Computed values

Crystal & Case & Theory & Remark & Result \\
\hline
gaseous GeClI3⁻ & doublet, anion of: chlorotriiodogermane & ωB97X-D3(BJ) & - & net atomic charge of germanium in the Hirshfeld scheme 0.15 e; net atomic charge of chlorine in the Hirshfeld scheme -0.26 e; lowest I Hirshfeld atomic charge -0.30 e; most positive I net atomic charge by Hirshfeld partitioning -0.29 e; Hirshfeld spin population on the Ge atom 0.21; Hirshfeld spin population on the Cl atom 0.05 \\
gaseous GeFBr3⁺ & doublet, cation of: tribromofluorogermane & ωB97X-D3(BJ) & - & net atomic charge of germanium in the Hirshfeld scheme 0.52 e; net atomic charge of fluorine in the Hirshfeld scheme -0.15 e; lowest Br Hirshfeld atomic charge 0.13 e; most positive Br net atomic charge by Hirshfeld partitioning 0.25 e; Hirshfeld spin population on the Ge atom 0.01; Hirshfeld spin population on the F atom 0.00 \\
gaseous GeClI2 & name: chlorodiiodogermyl radical & ωB97X-D3(BJ) & - & net atomic charge of germanium in the Hirshfeld scheme 0.26 e; net atomic charge of chlorine in the Hirshfeld scheme -0.14 e; net charge on each I atom from Hirshfeld population analysis -0.06 e; Hirshfeld spin population on the Ge atom 0.51; Hirshfeld spin population on the Cl atom 0.11; Hirshfeld spin density on each iodine atom 0.19 \\
gaseous GeH(vinyl)⁺ & doublet, rearranged, cation of: hydrido(vinyl)germanium & ωB97X-D3(BJ) & - & net atomic charge of germanium in the Hirshfeld scheme 0.68 e; Hirshfeld spin population on the Ge atom 0.61 \\
gaseous GeCl2(NMe2)⁺ & singlet, cation of: dichloro(dimethylamido)germanium & ωB97X-D3(BJ) & - & net atomic charge of germanium in the Hirshfeld scheme 0.67 e; net charge on each Cl atom from Hirshfeld population analysis 0.06 e; Hirshfeld charge of the dimethylamido group 0.22 e \\
gaseous GeMe⁻ & triplet, anion of: methylgermanium & ωB97X-D3(BJ) & - & net atomic charge of germanium in the Hirshfeld scheme -0.66 e; Hirshfeld charge on the CH₃ ligand -0.34 e; Hirshfeld spin population on the Ge atom 1.82; sum of Hirshfeld atomic spin populations over the methyl ligand 0.18 \\
gaseous Ge(OEt)4⁻ & doublet, anion of: tetraethoxygermane & ωB97X-D3(BJ) & the ion is at best metastable & net atomic charge of germanium in the Hirshfeld scheme 0.41 e; least positive Hirshfeld charge on one ethoxo ligand -0.37 e; most positive Hirshfeld charge on one ethoxo ligand -0.33 e; Hirshfeld spin population on the Ge atom 0.53; lowest Hirshfeld spin population on one ethoxo ligand 0.05; highest Hirshfeld spin population on one ethoxo ligand 0.20 \\
gaseous GeCl2(NEt2) & name: dichloro(diethylamido)germanium & ωB97X-D3(BJ) & - & net atomic charge of germanium in the Hirshfeld scheme 0.34 e; net charge on each Cl atom from Hirshfeld population analysis -0.17 e; Hirshfeld charge on the NEt2 ligand 0.00 e; Hirshfeld spin population on the Ge atom 0.50; Hirshfeld spin density on each chlorine atom 0.11; spin population on the NEt₂ group from Hirshfeld partitioning 0.27 \\
gaseous GeMe(OH)3 & name: trihydroxy(methyl)germane & ωB97X-D3(BJ) & - & net atomic charge of germanium in the Hirshfeld scheme 0.58 e; Hirshfeld charge on the CH₃ ligand -0.03 e; sum of the O and H Hirshfeld charges in each hydroxo ligand -0.19 e \\
gaseous GeCl2(OiPr)⁻ & singlet, anion of: dichloro(isopropoxo)germanium & ωB97X-D3(BJ) & - & net atomic charge of germanium in the Hirshfeld scheme 0.12 e; net charge on each Cl atom from Hirshfeld population analysis -0.36 e; Hirshfeld charge on the isopropoxide ligand -0.40 e \\
gaseous Ge(SH) & name: (sulfanyl)germanium & ωB97X-D3(BJ) & - & net atomic charge of germanium in the Hirshfeld scheme 0.11 e; hydrosulphide ligand charge (Hirshfeld) -0.11 e; Hirshfeld spin population on the Ge atom 0.89; Hirshfeld spin population on the sulfanyl ligand 0.11 \\
gaseous GeH2(NMe2)2 & name: bis(dimethylamino)germane & ωB97X-D3(BJ) & - & net atomic charge of germanium in the Hirshfeld scheme 0.41 e; Hirshfeld charge of each terminal hydrogen attached directly to the central germanium -0.07 e; charge per NMe2 ligand (Hirshfeld) -0.13 e \\
gaseous GeF4(OH2)⁺ & doublet, in loosely held pieces, cation of: aquatetrafluorogermanium & ωB97X-D3(BJ) & DFT may falsely share the charge between the ion's pieces & net atomic charge of germanium in the Hirshfeld scheme 0.86 e; lowest F Hirshfeld atomic charge -0.14 e; most positive F net atomic charge by Hirshfeld partitioning -0.11 e; Hirshfeld spin population on the Ge atom 0.00; Hirshfeld spin density on each fluorine atom 0.00 \\
gaseous GeMe2(vinyl)⁺ & singlet, cation of: dimethyl(vinyl)germanium & ωB97X-D3(BJ) & - & net atomic charge of germanium in the Hirshfeld scheme 0.69 e; net Hirshfeld charge of each methyl (CH3) ligand 0.09 e; Hirshfeld charge of the vinyl ligand 0.14 e \\
gaseous GeMe2(iPr)⁺ & singlet, cation of: isopropyldimethylgermanium & ωB97X-D3(BJ) & - & net atomic charge of germanium in the Hirshfeld scheme 0.70 e; net Hirshfeld charge of each methyl (CH3) ligand 0.08 e; Hirshfeld (stockholder) charge of the propan-2-yl group 0.15 e \\
gaseous GeCl3(NEt2)⁺ & doublet, cation of: trichloro(diethylamino)germane & ωB97X-D3(BJ) & the ion is at best metastable & net atomic charge of germanium in the Hirshfeld scheme 0.50 e; net charge on each Cl atom from Hirshfeld population analysis -0.03 e; Hirshfeld charge on the NEt2 ligand 0.58 e; Hirshfeld spin population on the Ge atom 0.03; Hirshfeld spin density on each chlorine atom 0.02; spin population on the NEt₂ group from Hirshfeld partitioning 0.95 \\
gaseous GeHI2 & name: diiodogermyl radical & ωB97X-D3(BJ) & - & net atomic charge of germanium in the Hirshfeld scheme 0.20 e; net atomic charge of hydrogen in the Hirshfeld scheme -0.04 e; net charge on each I atom from Hirshfeld population analysis -0.08 e; Hirshfeld spin population on the Ge atom 0.60; Hirshfeld spin population on the H atom 0.08; Hirshfeld spin density on each iodine atom 0.16 \\
gaseous GeH3(OMe) & name: methoxygermane & ωB97X-D3(BJ) & - & net atomic charge of germanium in the Hirshfeld scheme 0.38 e; lowest Hirshfeld charge on a terminal H atom bonded to the central Ge -0.06 e; maximum Hirshfeld charge among terminal H ligands on the Ge center -0.05 e; q_Hirshfeld(OMe) -0.21 e \\
gaseous GeCl3(OH)⁺ & doublet, cation of: trichloro(hydroxy)germane & ωB97X-D3(BJ) & - & net atomic charge of germanium in the Hirshfeld scheme 0.59 e; lowest Cl Hirshfeld atomic charge 0.04 e; most positive Cl net atomic charge by Hirshfeld partitioning 0.19 e; Hirshfeld charge on the OH ligand -0.03 e; Hirshfeld spin population on the Ge atom 0.01; minimum Hirshfeld atomic spin population ρs(Cl) 0.00 \\
gaseous GeCl2(NEtMe) & name: dichloro(ethylmethylamido)germanium & ωB97X-D3(BJ) & - & net atomic charge of germanium in the Hirshfeld scheme 0.34 e; net charge on each Cl atom from Hirshfeld population analysis -0.17 e; Hirshfeld group charge of the methylethylamido (NMeEt) ligand 0.00 e; Hirshfeld spin population on the Ge atom 0.50; Hirshfeld spin density on each chlorine atom 0.12; sum of Hirshfeld atomic spin populations over the ethylmethylamido ligand 0.26 \\
gaseous GeMe(NH2)⁻ & doublet, anion of: amido(methyl)germanium & ωB97X-D3(BJ) & more diffuse functions might bind the anion more; the ion is at best metastable & net atomic charge of germanium in the Hirshfeld scheme -0.38 e; Hirshfeld charge on the CH₃ ligand -0.31 e; total Hirshfeld charge of the coordinated NH2 group -0.31 e; Hirshfeld spin population on the Ge atom 0.82; sum of Hirshfeld atomic spin populations over the methyl ligand 0.09; Hirshfeld-integrated spin density on the amide (NH2) ligand 0.09 \\
gaseous GeFBr2⁺ & singlet, cation of: dibromofluorogermyl radical & ωB97X-D3(BJ) & - & net atomic charge of germanium in the Hirshfeld scheme 0.71 e; net atomic charge of fluorine in the Hirshfeld scheme -0.13 e; net charge on each Br atom from Hirshfeld population analysis 0.21 e \\
gaseous Ge(OMe)3⁻ & singlet, anion of: trimethoxogermanium & ωB97X-D3(BJ) & - & net atomic charge of germanium in the Hirshfeld scheme 0.13 e; minimum q_Hirshfeld among the OMe ligands -0.39 e; most positive Hirshfeld fragment charge of a methoxo (OCH₃) ligand -0.37 e \\
gaseous GeCl2I2⁺ & doublet, cation of: dichlorodiiodogermane & ωB97X-D3(BJ) & - & net atomic charge of germanium in the Hirshfeld scheme 0.39 e; net charge on each Cl atom from Hirshfeld population analysis 0.01 e; net charge on each I atom from Hirshfeld population analysis 0.30 e; Hirshfeld spin population on the Ge atom 0.01; Hirshfeld spin density on each chlorine atom 0.00; Hirshfeld spin density on each iodine atom 0.50 \\
gaseous GeH2(SMe2) & name: (dimethyl sulfide)dihydridogermanium & ωB97X-D3(BJ) & - & net atomic charge of germanium in the Hirshfeld scheme -0.06 e; Hirshfeld charge of each terminal hydrogen attached directly to the central germanium -0.12 e; Hirshfeld charge on the dimethyl sulfide ligand 0.29 e \\
gaseous Ge(OH)(dmap)⁺ & doublet, cation of: (1-dimethylamino-2-propoxo)(hydroxo)germanium & ωB97X-D3(BJ) & - & net atomic charge of germanium in the Hirshfeld scheme 0.59 e; Hirshfeld charge on the OH ligand -0.07 e; Hirshfeld charge on the 1-dimethylamino-2-propoxo ligand 0.48 e; Hirshfeld spin population on the Ge atom 0.61; unpaired spin population on the hydroxyl ligand from Hirshfeld analysis 0.16; Hirshfeld spin population on the 1-dimethylamino-2-propoxo ligand 0.23 \\
gaseous Ge(SiH3)4 & name: tetrakis(silyl)germane & ωB97X-D3(BJ) & - & net atomic charge of germanium in the Hirshfeld scheme -0.03 e; Hirshfeld charge on each silyl ligand 0.01 e \\
gaseous GeH2(CF3)⁺ & singlet, cation of: dihydrido(trifluoromethyl)germanium & ωB97X-D3(BJ) & - & net atomic charge of germanium in the Hirshfeld scheme 0.81 e; net charge on each H atom from Hirshfeld population analysis 0.05 e; Hirshfeld charge q(CF₃) 0.09 e \\
gaseous GeCl4(PMe3)⁻ & doublet, anion of: tetrachloro(trimethylphosphine)germanium & ωB97X-D3(BJ) & - & net atomic charge of germanium in the Hirshfeld scheme 0.21 e; lowest Cl Hirshfeld atomic charge -0.36 e; most positive Cl net atomic charge by Hirshfeld partitioning -0.26 e; Hirshfeld charge on the trimethylphosphine ligand 0.11 e; Hirshfeld spin population on the Ge atom 0.36; minimum Hirshfeld atomic spin population ρs(Cl) 0.03 \\
gaseous GeCl2(OH)2 & name: dichlorodihydroxygermane & ωB97X-D3(BJ) & - & net atomic charge of germanium in the Hirshfeld scheme 0.54 e; net charge on each Cl atom from Hirshfeld population analysis -0.14 e; sum of the O and H Hirshfeld charges in each hydroxo ligand -0.13 e \\
gaseous GeF⁻ & triplet, anion of: fluorogermylidyne radical & ωB97X-D3(BJ) & - & net atomic charge of germanium in the Hirshfeld scheme -0.62 e; net atomic charge of fluorine in the Hirshfeld scheme -0.38 e; Hirshfeld spin population on the Ge atom 1.90; Hirshfeld spin population on the F atom 0.10 \\
gaseous GeO(OH)2⁺ & doublet, cation of: dihydroxooxogermanium & ωB97X-D3(BJ) & - & net atomic charge of germanium in the Hirshfeld scheme 0.97 e; charge from Hirshfeld population analysis on the lone O bound to the central Ge -0.03 e; sum of the O and H Hirshfeld charges in each hydroxo ligand 0.03 e; Hirshfeld spin population on the Ge atom 0.04; Hirshfeld spin population of the monatomic O ligand on the central Ge 0.94; spin population on each coordinated hydroxide from Hirshfeld analysis 0.01 \\